DFT-r2SCAN run on Y2MgGa2 [P4/mbm] finished: states at the Fermi level per eV per atom of its element (Y 4d) = 0.86, states at the Fermi level per eV per atom of its element (Ga 4s) = 0.015, states at the Fermi level per eV per atom of its element (Ga 4p) = 0.44
DFT-r2SCAN run on ScNiRhSi3 [I4/mmm] finished: resistivity times mean free path along worst axis = 29.3 ×10⁻¹⁶ Ω m²
r2SCAN+SOC run on SnGe2Te2Se [Cmc2_1] finished: r2SCAN gap with the coupling = 0.48 eV
DFT-r2SCAN run on Nb3ZnC [Cmcm] finished: reflectance (450 nm) = 51 %, reflectance (550 nm) = 52 %, reflectance (633 nm) = 53 %, reflectance (650 nm) = 54 %
DFT-r2SCAN run on YbCoC2 [Amm2] finished: states at the Fermi level = 0.44 per eV per atom
r2SCAN+rVV10 run on C6H24B2CrN2 [C2/c] finished: gap slope with pressure = 59.9 meV/GPa, theoretical gap slope with log volume = -0.65 eV, theoretical least direct gap slope with log volume = -0.64 eV, log moment slope with log volume = 0.04, hydrostatic bulk modulus = 10.8 GPa
DFT-r2SCAN run on Mg5Pd6Sb [Cmmm] finished: colour CIELAB (L*) = 78, colour CIELAB (a*) = 6, colour CIELAB (b*) = 10, colour CIELAB (C*) = 12
r2SCAN+U run on Ce3(BO3)2Cl3 [P6_3/m] finished: magnetisation = 0.16 T